Simulation summary

formula; case; functional; remark; shortest bond length Si-Co [Å]; longest bond length Si-Co [Å]; shortest bond length Si-Si [Å]; longest bond length Si-Si [Å]; bond length Si-C (to the adsorbate) [Å]
clean CoSi2(111) with the surface stacking sequence Si/Co/Si; "surface Si atom (bonded to 3 Co and 2 Si, and to C of the adsorbate; level with the adsorbate-free surface's top heavy atom) beside intact adsorbed CF2, adsorption density 0.91 nm⁻²"; r2SCAN+rVV10; at best metastable, as a reacted form is lower; 2.24; 2.35; 2.57; 2.62; 1.94